First-principles data

amorphous SiO<sub>2</sub> surface at a coverage of 4.1 OH per nm², C atom (in a molecule with no bond to the surface; bonded to 2 H, N and C; one of 4 alike) of intact adsorbed SiH2(NEt2)2, adsorbed at a surface density of 0.69 × 10¹⁴ per cm² by r2SCAN+rVV10 (remark: one small patch, and a learned potential made the glass; the surface is metastable, as it has a lower form) -> carbon–hydrogen bond length 1.10 Å, carbon–nitrogen bond length 1.46 Å, bond distance R(C–C) 1.52 Å, z − z(top heavy atom of the adsorbate-free surface) 0.6 Å
uncovered (0001) face of ruthenium, C atom (in C2H6Al; bonded to 3 H and Al) of the adsorbed product of the step AlMe3 → AlMe2* + Me*, adsorbed at a surface density of 0.99 × 10¹⁴ per cm² by r2SCAN+rVV10 (remark: the product may have lower forms) -> carbon–hydrogen bond length 1.09 Å, carbon–aluminum bond length 1.95 Å, z − z(top heavy atom of the adsorbate-free surface) 3.8 Å